At the r²SCAN+rVV10 level, the reaction C4H11O3Si* + H2 → Si(nBu)(OH)3 + H* at a full inhibitor layer of butyltrihydroxysilane (bound by Si(nBu)(OH)3 → SiC4H11O3* + ½ H2; 5.4 per nm²) on clean tungsten (110) surface (surface cell area 1.48 nm²) shows a QTAIM charge of the reacting Si atom at the transition state of 3.21 e. According to r²SCAN+rVV10, the reaction [C7H5O2]* + MoO2Cl2 → Cl* + [C7H5O2]MoO2Cl at a full inhibitor layer of benzoic acid (bound by PhCOOH + NH2* → C7H5O2* + NH3; 4.3 per nm²), less one molecule per cell, on a-Si₃N₄ with 4.3 NH₂/nm² and 4.3 NH/nm² (surface cell area 1.16 nm²) (remark: an unconfirmed saddle; one patch of a glass that a learned potential made; the slab has a lower form) has a QTAIM charge of the reacting Si atom at the transition state of 3.11 e, a QTAIM charge of the reacting O atom at the transition state of -1.24 e, a QTAIM charge of the reacting Mo atom at the transition state of 2.58 e and a QTAIM charge of the reacting Cl atom at the transition state of -0.75 e. According to r²SCAN+rVV10, the reaction MoOCl4 → MoOCl3* + Cl* (opening one of the surface's Si-O bonds) on amorphous SiO₂ bearing 4.1 fluorine atoms per square nanometer (surface cell area 1.45 nm²) (remark: one patch of a glass that a learned potential made; the slab has a lower form) has a QTAIM charge of the reacting Si atom at the transition state of 3.28 e, a QTAIM charge of the reacting O atom at the transition state of -1.45 e, a QTAIM charge of the reacting Mo atom at the transition state of 2.50 e and a QTAIM charge of the reacting Cl atom at the transition state of -0.73 e. According to r²SCAN+rVV10, the reaction O-[C4H12NSi]* + Hf(OiPr)4 → O-Hf(OiPr)3* + [C4H12NSi]OiPr (Hf(OiPr)4 = tetraisopropoxohafnium) at a full inhibitor layer of bis(dimethylamino)dimethylsilane (bound by SiMe2(NMe2)2 + H* → SiC4H12N* + C2H7N; 1.7 per nm²), less one molecule per cell, on amorphous HfO₂ with 6.7×10¹⁴ OH/cm² (surface cell area 1.19 nm²) (remark: one patch of a glass that a learned potential made) has a QTAIM charge of the reacting Si atom at the transition state of 3.09 e and a QTAIM charge of the reacting Hf atom at the transition state of 2.66 e.